Calculated properties

We ran rev-vdW-DF2 on the elementary step Hf(N(CH3)2)4(NH2)* → Hf(N(CH3)2)4* + NH2* on the Hf/N-terminated HfN(100) surface and found that its TS Hf···N distance (bond cleavage) is 3.63 Å, its magnitude of the imaginary frequency at the transition state in the rigid-slab approximation is 11 cm-1, its transition-state net Bader charge of the adsorbate is -1.22 e and its E_ZPE(TS) − E_ZPE(IS) is -0.04 eV.